{"formula": "aqueous oxidation of the Ge-Ge bond of GeH3-GeH3 (a cluster model of germanium) by peracetic acid with HF", "case": "3 further explicit waters, etchant at 1 mol/L, its parts already together, one-step oxidation", "xc": "ωB97M-V/C-PCM//B3LYP-D4", "remark": "this method missed its lab check; the change with temperature is unreliable; B3LYP-D4 and ωB97M-V disagree, so the saddle may be misplaced; probably too high, as this functional overestimates saddles with a long O-O bond; ωB97M-V's barriers for Ge and SiGe are far above those from measured etch rates", "per-bond log10 TST rate (rate in s⁻¹) for 1 M preassociated etchant at T = 80 °C": -13.8}
{"formula": "CO(ads) on (Al,Co)-terminated CoAl(110) with preadsorbed Al (13.2 nm⁻²)", "case": "0.91 nm² cell", "xc": "rev-vdW-DF2", "net Bader charge of the adsorbate [e]": -2.46, "work-function difference between the surface with and without the adsorbate [eV]": -0.03, "top harmonic vibrational frequency of the adsorbed species [cm^-1]": 767}